Calculated properties

Sb + Sb system (two neutral atoms in free space), spin-polarized (unrestricted), lowest state found / scalar-relativistic r2SCAN / expectation value of S² (2.4 Å apart): 0.00
isolated system of one neutral oxygen atom and one neutral molybdenum atom, spin-polarized (unrestricted), lowest state found / scalar-relativistic r2SCAN / expectation value of S² (0.45 Å apart): 0.00 / expectation value of S² (0.5 Å apart): 0.00 / expectation value of S² (0.6 Å apart): 0.00 / expectation value of S² (0.7 Å apart): 0.00 / expectation value of S² (0.8 Å apart): 2.00 / expectation value of S² (0.9 Å apart): 2.00
isolated system of one neutral rhodium atom and one neutral osmium atom, spin-polarized (unrestricted), lowest state found / scalar-relativistic r2SCAN / expectation value of S² (1.5 Å apart): 0.76 / expectation value of S² (1.6 Å apart): 0.76 / expectation value of S² (1.8 Å apart): 8.80 / expectation value of S² (2 Å apart): 8.81 / expectation value of S² (2.2 Å apart): 8.83
isolated system of one neutral lithium atom and one neutral palladium atom, spin-polarized (unrestricted), lowest state found / scalar-relativistic r2SCAN / expectation value of S² (0.8 Å apart): 0.75 / expectation value of S² (0.9 Å apart): 0.75 / expectation value of S² (1 Å apart): 0.75 / expectation value of S² (1.1 Å apart): 0.75 / expectation value of S² (1.2 Å apart): 0.75 / expectation value of S² (1.3 Å apart): 0.75
isolated system of one neutral calcium atom and one neutral titanium atom, spin-polarized (unrestricted), lowest state found / scalar-relativistic r2SCAN / expectation value of S² (0.5 Å apart): 0.00 / expectation value of S² (0.6 Å apart): 0.00 / expectation value of S² (0.7 Å apart): 0.00 / expectation value of S² (0.8 Å apart): 2.00 / expectation value of S² (0.9 Å apart): 1.00 / expectation value of S² (1 Å apart): 6.01
isolated system of one neutral magnesium atom and one neutral rhodium atom, spin-polarized (unrestricted), lowest state found / scalar-relativistic r2SCAN / expectation value of S² (1.8 Å apart): 0.77 / expectation value of S² (2 Å apart): 0.82 / expectation value of S² (2.2 Å apart): 0.97
isolated system of one neutral zinc atom and one neutral thallium atom, spin-polarized (unrestricted), lowest state found / scalar-relativistic r2SCAN / expectation value of S² (0.35 Å apart): 3.77 / expectation value of S² (0.4 Å apart): 1.18 / expectation value of S² (0.45 Å apart): 0.77 / expectation value of S² (0.5 Å apart): 0.76 / expectation value of S² (0.6 Å apart): 0.76 / expectation value of S² (0.7 Å apart): 0.76
an isolated pair of neutral K and Sn atoms, lowest electronic state found, spin-unrestricted / scalar-relativistic r2SCAN / expectation value of S² (0.25 Å apart): 0.75 / expectation value of S² (0.3 Å apart): 0.75 / expectation value of S² (0.35 Å apart): 0.75 / expectation value of S² (0.4 Å apart): 0.75 / expectation value of S² (0.45 Å apart): 0.76 / expectation value of S² (0.5 Å apart): 3.76
an isolated pair of neutral Ne and Sb atoms, lowest electronic state found, spin-unrestricted / scalar-relativistic r2SCAN / expectation value of S² (0.2 Å apart): 0.75 / expectation value of S² (0.25 Å apart): 0.75 / expectation value of S² (0.3 Å apart): 0.75 / expectation value of S² (0.35 Å apart): 0.76 / expectation value of S² (0.4 Å apart): 0.76 / expectation value of S² (0.45 Å apart): 0.76
isolated system of one neutral zinc atom and one neutral niobium atom, spin-polarized (unrestricted), lowest state found / scalar-relativistic r2SCAN / expectation value of S² (1.3 Å apart): 3.79 / expectation value of S² (1.4 Å apart): 8.76 / expectation value of S² (1.5 Å apart): 8.77 / expectation value of S² (1.6 Å apart): 8.77 / expectation value of S² (1.8 Å apart): 8.79 / expectation value of S² (2 Å apart): 8.79
isolated system of one neutral selenium atom and one neutral ruthenium atom, spin-polarized (unrestricted), lowest state found / scalar-relativistic r2SCAN / expectation value of S² (0.7 Å apart): 2.01 / expectation value of S² (0.8 Å apart): 2.01 / expectation value of S² (0.9 Å apart): 2.01 / expectation value of S² (1 Å apart): 2.09 / expectation value of S² (1.1 Å apart): 2.01 / expectation value of S² (1.2 Å apart): 2.01
isolated system of one neutral nitrogen atom and one neutral rhenium atom, spin-polarized (unrestricted), lowest state found / scalar-relativistic r2SCAN / expectation value of S² (0.5 Å apart): 0.00 / expectation value of S² (0.6 Å apart): 0.00 / expectation value of S² (0.7 Å apart): 0.00 / expectation value of S² (0.8 Å apart): 0.00 / expectation value of S² (0.9 Å apart): 2.00 / expectation value of S² (1 Å apart): 2.00
an isolated pair of neutral Ir and Au atoms, lowest electronic state found, spin-unrestricted / scalar-relativistic r2SCAN / expectation value of S² (0.45 Å apart): 2.01 / expectation value of S² (0.5 Å apart): 0.00 / expectation value of S² (0.6 Å apart): 0.74 / expectation value of S² (0.7 Å apart): 0.79 / expectation value of S² (0.8 Å apart): 2.01 / expectation value of S² (0.9 Å apart): 2.01
isolated system of one neutral lithium atom and one neutral iodine atom, spin-polarized (unrestricted), lowest state found / scalar-relativistic r2SCAN / expectation value of S² (1.4 Å apart): 0.00 / expectation value of S² (1.5 Å apart): 0.00 / expectation value of S² (1.6 Å apart): 0.00 / expectation value of S² (1.8 Å apart): 0.00 / expectation value of S² (2 Å apart): 0.00
isolated system of one neutral cadmium atom and one neutral tantalum atom, spin-polarized (unrestricted), lowest state found / scalar-relativistic r2SCAN / expectation value of S² (2.6 Å apart): 8.77 / expectation value of S² (2.8 Å apart): 8.77
isolated system of one neutral phosphorus atom and one neutral tantalum atom, spin-polarized (unrestricted), lowest state found / scalar-relativistic r2SCAN / expectation value of S² (0.25 Å apart): 0.00 / expectation value of S² (0.3 Å apart): 0.00 / expectation value of S² (0.35 Å apart): 0.00 / expectation value of S² (0.4 Å apart): 0.00 / expectation value of S² (0.45 Å apart): 2.00 / expectation value of S² (0.5 Å apart): 0.00
isolated system of one neutral beryllium atom and one neutral sodium atom, spin-polarized (unrestricted), lowest state found / scalar-relativistic r2SCAN / expectation value of S² (0.25 Å apart): 3.75 / expectation value of S² (0.3 Å apart): 3.75 / expectation value of S² (0.35 Å apart): 3.75 / expectation value of S² (0.4 Å apart): 0.75 / expectation value of S² (0.45 Å apart): 0.75 / expectation value of S² (0.5 Å apart): 0.75
isolated system of one neutral gallium atom and one neutral molybdenum atom, spin-polarized (unrestricted), lowest state found / scalar-relativistic r2SCAN / expectation value of S² (0.3 Å apart): 0.76 / expectation value of S² (0.35 Å apart): 0.76 / expectation value of S² (0.4 Å apart): 0.77 / expectation value of S² (0.45 Å apart): 0.76 / expectation value of S² (0.5 Å apart): 0.75 / expectation value of S² (0.6 Å apart): 0.76
isolated system of one neutral chromium atom and one neutral tellurium atom, spin-polarized (unrestricted), lowest state found / scalar-relativistic r2SCAN / expectation value of S² (2.2 Å apart): 6.47
an isolated pair of neutral Mg and Pb atoms, lowest electronic state found, spin-unrestricted / scalar-relativistic r2SCAN / expectation value of S² (0.6 Å apart): 0.00 / expectation value of S² (0.7 Å apart): 0.00 / expectation value of S² (0.8 Å apart): 0.57 / expectation value of S² (0.9 Å apart): 0.48 / expectation value of S² (1 Å apart): 2.01 / expectation value of S² (1.1 Å apart): 2.01
an isolated pair of neutral Ga atoms, lowest electronic state found, spin-unrestricted / scalar-relativistic r2SCAN / expectation value of S² (0.6 Å apart): 0.00 / expectation value of S² (0.7 Å apart): 0.00 / expectation value of S² (0.8 Å apart): 0.00 / expectation value of S² (0.9 Å apart): 2.01 / expectation value of S² (1 Å apart): 2.01 / expectation value of S² (1.1 Å apart): 2.01
isolated system of one neutral sulfur atom and one neutral zinc atom, spin-polarized (unrestricted), lowest state found / scalar-relativistic r2SCAN / expectation value of S² (1.8 Å apart): 0.00 / expectation value of S² (2 Å apart): 0.00
isolated system of one neutral ruthenium atom and one neutral silver atom, spin-polarized (unrestricted), lowest state found / scalar-relativistic r2SCAN / expectation value of S² (2.4 Å apart): 3.81
isolated system of one neutral helium atom and one neutral strontium atom, spin-polarized (unrestricted), lowest state found / scalar-relativistic r2SCAN / expectation value of S² (0.7 Å apart): 0.00 / expectation value of S² (0.8 Å apart): 0.00 / expectation value of S² (0.9 Å apart): 0.00 / expectation value of S² (1 Å apart): 0.00 / expectation value of S² (1.1 Å apart): 0.00 / expectation value of S² (1.2 Å apart): 0.00